Calculated properties

Within HISS, MoV4Ta (space group #65) is found to have a theoretical band gap of 0.00 eV. CrNb2Ta3C6 (space group #156) (-4.5% uniaxial strain parallel to [1-100]) was studied in DFT (PBEsol), where its mean transverse strain equals 1.235 %. Al8C2S7O (space group #8) was studied in HSE06 hybrid DFT, where its shortest distance from S to its first shell of neighbours equals 2.221 Å and its longest distance from S to its first shell of neighbours equals 2.402 Å. Within DFT (PBEsol), Mg3Cd3S2Te4 (space group #156) is found to have a hole mass (harmonic mean over directions) of 0.296 m_e, a shear modulus (Hill average) of 13.22 GPa, a Young's modulus (Hill average) of 35.96 GPa, an elastic constant C11 of 61.58 GPa and an elastic constant C12 of 35.37 GPa. Bi2In2Au5 (space group #164) (in the unit cell of Au5In2Sb2) was studied in DFT (PBEsol), where its mean distance to the nearest neighbour equals 2.787 Å and its mean distance from the Bi site to its 6 nearest neighbours equals 2.888 Å. Within r2SCAN meta-GGA, ordered Hg0.4Mg0.6Se0.8Te0.2 (space group #44) is found to have an energy of formation of -0.91 eV per atom. Within PET-MAD-S 1.6 (machine-learned potential), Al2Ag2La (space group #139) (remark: doubtful: it relaxed to a cell whose proportions differ from the given one's by over 8%) is found to have an energy of formation of -0.39 eV per atom. Within BLYP, BaCaHgAs2 (space group Cmc21) is found to have a theoretical smallest direct gap of 0.349 eV. Within r2SCAN meta-GGA, scheelite-type VScO4 (space group #88) (-2.4% uniaxial strain parallel to [110]) is found to have an energy relative to the unstrained cell of 1.751 meV/atom and a uniaxial stress, positive in tension of -2.060 GPa. Within SevenNet-l3i5 (machine-learned potential), Ru2RhSc3Ge3 (space group #38) (remark: without LO-TO splitting) is found to have a top optical phonon of 270 cm⁻¹. Within PET-OMat-S (machine-learned potential), CuLa3 (space group #62) is found to have a shear modulus (Hill average) of 10.45 GPa, a Young's modulus (Hill average) of 27.99 GPa, an energy relative to the Cmcm structure of 13.29 meV/atom, a Poisson's ratio (Hill average) of 0.339, a longitudinal speed of sound in a polycrystal of 2.591 km/s and a transverse speed of sound in a polycrystal of 1.278 km/s. Ni5Ag2 (space group #139) was studied in PET-OMat-S (machine-learned potential), where its elastic constant C44 equals 71.96 GPa, its Poisson's ratio (Hill average) equals 0.360, its longitudinal speed of sound in a polycrystal equals 4.743 km/s, its transverse speed of sound in a polycrystal equals 2.220 km/s and its elastic Debye temperature equals 318.8 K. InGa2Sb3As6 (space group P3m1) was studied in r2SCAN meta-GGA, where its volume equals 29.7 Å³ per atom. Mg2GeO4 (space group I-42d) (+3% biaxial strain in the (001) plane) was studied in DFT-LDA, where its theoretical smallest direct gap equals 3.145 eV. Experiment gives Mg2GeO4 (spinel, Fd-3m) an optical gap of 5.1 eV (film, spectroscopic ellipsometry). Within DFT (PBEsol), Co4PtNi (space group P-6m2) is found to have a density of 11.85 g/cm³, a mean distance to the nearest neighbour of 2.433 Å, a lattice constant a of 2.561 Å, a lattice constant c of 12.07 Å and a mean distance from the Pt site to its 12 nearest neighbours of 2.605 Å. C12H4F4Cl2O2 (space group P-1) (at 4 GPa) was studied in rVV10, where its volume equals 10.3 Å³ per atom. MnAsS4 (space group #12) (↑↑ spin arrangement) was studied in rev-vdW-DF2, where its lattice constant a equals 11.38 Å, its lattice constant b equals 3.389 Å, its lattice constant c equals 5.959 Å, its density equals 3.789 g/cm³ and its mean distance to the nearest neighbour equals 2.328 Å. Cd5MgS2Te4 (space group #156) was studied in PET-OMat-S (machine-learned potential), where its shear modulus (Hill average) equals 13.41 GPa, its Young's modulus (Hill average) equals 36.07 GPa, its elastic constant C11 equals 57.00 GPa, its elastic constant C12 equals 31.21 GPa, its elastic constant C13 equals 26.43 GPa and its elastic constant C33 equals 65.70 GPa. Within MACE-MPA-0 (machine-learned potential), Bi6In2N (space group Fm-3m) (remark: without LO-TO splitting) is found to have a top optical phonon of 99 cm⁻¹. Within DFT (PBEsol), In2GaN3 (space group #44) is found to have a volume of 14.0 Å³ per atom. RuNi3Al4 (space group P4/mmm) was studied in MACE-MPA-0 (machine-learned potential), where its volume equals 12.4 Å³ per atom. Within DFT (PBEsol), ZnGaInO4 (space group #160) ((10-10) in-plane biaxial strain of +1.5%) (remark: doubtful) is found to have a hole mass (harmonic mean over directions) of 1.000 m_e. Within DFT (PBEsol), Ag2CsPS4 (space group #121) (remark: without LO-TO splitting) is found to have a top optical phonon of 509 cm⁻¹. Within PET-OMat-S (machine-learned potential), Co8Ta3Ti (space group #156) is found to have a bulk modulus of 203 GPa.